Calculated properties

According to DFT (PBEsol), the band of the Si-O stretch of O bonded to Hf and Si (mixed with the Hf-O stretch of O bonded to Hf and Si; one mode per cell) at the reacting site after the step O-HfCl3* + MeOH → O-HfCl2(OMe)* + HCl (earlier: HfCl4 binds at O-H and loses Cl as HCl) on low-cristobalite SiO2(101) (single-silanol coverage: 4.9 nm⁻²) (simulation cell of 1.6 nm²) (remark: not checked against measurements; the product may have lower forms; rough, from few k-points) has an integrated IR absorption intensity per cell, summed over both in-plane polarisations of 430 km/mol.